With rev-vdW-DF2, we obtain for SiI₂ adsorbed on Ni-terminated δ-Ni₂Si(100) (axes b < a < c) (remark: this method missed its lab check; a bond is so stretched that an adsorbate may be little more than its pieces) a surface binding energy of the adsorbate, Eb (negative if bound) of -3.64 eV and a formation energy w.r.t. HI(g) + SiH₄(g) + H₂(g) of -3.72 eV.
Calculations on Mg-Zr co-doped wurtzite GaN with 4.17% Mg and 4.17% Zr on the cation sites (zero stress, one Ga₄₄Mg₂Zr₂N₄₈ special quasirandom structure (SQS)) with hybrid DFT (HSE06) (remark: the same calculation in r2SCAN+rVV10 missed its lab check) yield an ε∞ (E ⊥ c) of 5.15 and an ε∞,∥ of 5.31.
With vdW-DF2, we obtain for EtI adsorbed on bare Mo(110) (coverage 0.89 per nm², intact) (remark: at best metastable, as a reacted form is lower in r2SCAN+rVV10) a shortest interfacial I-Mo bond, adsorbate I to substrate Mo of 2.96 angstrom.
Calculations on one Ne atom in amorphous SiO2 with one OH group to six Si (modelled as Si36O75H6) (at one cell's bottleneck, in a ring of 13 Si and 13 O atoms, centred 1.86 Å from the nearest atom of the undisturbed glass, closest contact Ne to H 2.26 Å) with r2SCAN on r2SCAN+rVV10 geometries (remark: not checked against measurements; the glass is a bond-switching model; the top is approximate, as no saddle converged) yield a permeation energy barrier ΔE_perm (top of the easiest pathway through the glass, with the free gas as zero) of 0.40 eV and an activation energy for diffusion, from the most stable site to the top of the easiest path through the glass of 0.48 eV.
Calculations on interstitial hydrogen in amorphous indium gallium oxide (In:Ga = 1:1) (Δμ = 0 relative to ½H₂, EF = CBM, sample 7 with 180 atoms) with DFT (r2SCAN) (remark: a learned potential made the glass; not checked against measurements; includes a lasting rearrangement of the glass) yield an E_form at the most stable site (OH beside 2 trapped e⁻, q = -1) of 0.10 eV.
With r2SCAN + one-dimensional multiphonon theory with HSE06 coupling, we obtain for the (Cl_C–V_C) defect complex in 4H-carborundum (hexagonal–hexagonal C site pair, spin magnetic moment 1 μB at charge +2 and 0 μB at charge +1, in a higher-lying local minimum at charge +2) (remark: other routes probably dominate; such values missed their lab check badly, and real capture can be far faster) a σn (direct multiphonon, 300 K, q = +2) of 3.8e-19 cm².
With hybrid DFT (HSE06), we obtain for Zn on Si's site next to a vacancy of Si in diamond cubic Si in Fd-3m (net spin 1 μB at charge -1 and 2 μB at charge -2, in a metastable form at charge -2) (remark: it has rearranged away from the named sites; the spin is unsure; such barriers missed their lab check, and real ones can be far lower) a classical e⁻ capture barrier (CCD curve crossing, q_initial = -1) of 0.10 eV and a Marcus electron-capture barrier, q = -1 of 0.12 eV.
With r2SCAN+rVV10, we obtain for a wurtzite AlN(0001) film sandwiched between O-terminated IrO₂(101) electrodes under short-circuit conditions (8 cation planes thick, rutile IrO2 strained to fit the film, single domain, at the interface that the polarization points away from) (remark: not checked against measurements; an electrode reconstructed; an interface reacted) an areal density of Al(film)–Ir(electrode) contacts of 8.0 per nm², a length of the shortest contact between aluminum in the film and iridium in the electrode of 2.79 angstrom and an average length of interfacial contacts between Al atoms of the film and Ir atoms of the electrode of 2.99 angstrom.
With HSE06 on r2SCAN+rVV10 geometries, we obtain for gallium-doped wurtzite Al₀.₆₇Sc₀.₃₃N (16.7% of cation sites) (uniform switching path through layered-hexagonal, (0001) film, ε_biax = -1%, one quasirandom Al₂₄Sc₁₆Ga₈N₄₈ cell) a calculated Eg (at the transition state) of 2.77 eV.
Calculations on Ga at the Σ5 (310)[001] symmetric tilt grain boundary in fcc Cu (one solute atom per 0.81 nm²) with DFT (PBEsol) (remark: only its sign in r2SCAN was checked against measurements) yield a Rice-Wang change in cleavage work per impurity atom (negative when embrittling), impurity at its minimum-energy site on either cleaved surface of -0.28 eV.
Calculations on the reaction N-H* + HfCp2Me2 → N-Hf(C5H5)2Me* + CH4 (HfCp2Me2 = bis(cyclopentadienyl)dimethylhafnium) at a full inhibitor layer of butanal (bound by butanal → C4H8O*; 0.9 per nm²) on a-Si₃N₄ slab terminated by NH₂ (4.3 nm⁻²) and NH (4.3 nm⁻²) (at a gas pressure of 10 Pa, in a 1.16 nm² simulation cell) with transition-state theory on HSE06-D3(BJ)//r2SCAN+rVV10 (remark: not checked against measurements; its edge-sharing tetrahedra may be unusually reactive; one patch of a glass that a learned potential made; the slab has a lower form; with estimated vibrations) yield an Arrhenius activation energy at 250 °C, relative to the adsorbed state of 0.84 eV, a common logarithm of the forward reaction rate coefficient (per second, from the adsorbed state) at 250 °C of 2.9, a base-10 logarithm of the reverse rate coefficient in s⁻¹ at 250 °C of -7.5, a 250 °C desorption rate constant of the gaseous product, as log10(k/s⁻¹) of 12.9 and a log10 of the reaction probability per impingement at T = 250 °C of -6.5.
With rev-vdW-DF2 on r2SCAN+rVV10 geometries, we obtain for one Hf atom on defect-free freestanding single-layer 1H-WSe₂ (remark: the same calculation in r2SCAN+rVV10 missed its lab check; a lower state that displaces an atom of the sheet isn't counted) an E_sheet + E_free atom − E_sheet+atom at the most stable site of 2.41 eV.
With optB88-vdW on rev-vdW-DF2 geometries, we obtain for an ordered monolayer of the thiol C4H10S (R-SH → RS* + ½ H2, R = butyl) on clean Ru(0001) single-crystal surface (surface density 5.29 molecules per nm², 1 in each cell) (remark: not checked against measurements; noisy by about 0.05 eV) a bare-substrate work function of 5.32 eV.
With scalar-relativistic LDA, we obtain for a pair of neutral H and Ta atoms in vacuum (unrestricted formalism, lowest electronic state obtained) (remark: unlike r2SCAN's) a net unpaired electron count at an internuclear distance of 1.3 Å of 2 and a net unpaired electron count at an internuclear distance of 1.4 Å of 2.
Calculations on ClF3 adsorbed on Si0.5Ge0.5(100)-(2×1), with one H on each dimer atom (coverage 0.82 per nm², intact) with r2SCAN+rVV10 (remark: one random arrangement of the alloy; at best metastable, as a reacted form is lower in r2SCAN+rVV10) yield a total Bader charge summed over the adsorbate atoms, net of nuclear charge of -0.45 e and an adsorption-induced vacuum level shift of 0.80 eV.
Calculations on an O atom (bonded to 1 In, 1 Ga and 1 Zn; 3.31 Å from the defect) at an O vacancy holding one H (charge +1; as H on metal; the missing O was bonded to 2 In and 1 Ga; nearest metals Ga at 1.9 Å, In at 2.4 Å, In at 2.9 Å, Zn at 3.3 Å and Zn at 4.0 Å) in InGaZnO₄ in a low-density amorphous state at 4.75 g/cm³ with LAK on r2SCAN geometries (remark: such values missed their lab check; a learned potential made the glass) yield a C_Q(¹⁷O) of 5.26 MHz.